{"compound": "rhombohedral Pb7S2Se5", "space_group": "R-3m", "method": "DFT-PBEsol", "calculated bandgap [eV]": 0.34}
{"compound": "rutile O2Ti", "system": "uniaxial strain ∥ [001]: +2.4%", "method": "revPBE", "calculated bandgap [eV]": 1.80, "measured": "unstrained O2Ti (rutile, P42/mnm): band gap 3.0 eV"}
{"compound": "rhombohedral GaInO4Zn", "space_group": "R3m", "system": "+2% (0001) biaxial strain, out-of-plane dimension fixed", "method": "DFT-PBEsol", "calculated bandgap [eV]": 1.03, "measured": "unstrained GaInO4Zn (R-3m): band gap 3.5 eV (single crystal)"}
{"compound": "orthorhombic AsNb2P", "space_group": "Imm2", "system": "applied [010]–[100] shear of +4.5%", "method": "vdW-DF-cx", "calculated bandgap [eV]": 0.00}